| formula | case | functional | IAO partial charge of the central Si [e] | partial charge on the leaving silicon from intrinsic atomic orbital analysis [e] |
|---|---|---|---|---|
| third transition state in the aqueous cleavage of the Si-Si bond of SiH3-SiH3 (a cluster model of silicon) by water | 6 further explicit waters, in pure water, associative path; at this point: H transfer | ωB97M-V/SMD//B3LYP-D4 | 1.01 | -0.13 |
| third intermediate in the aqueous cleavage of the Si-Si bond of SiF3-SiF3 (a cluster model of silicon) by HF2⁻ | 3 further explicit waters, etchant at 1 mol/L, associative path; at this point: with the bond broken and a new group on the center | ωB97M-V/SMD//B3LYP-D4 | 2.10 | 1.05 |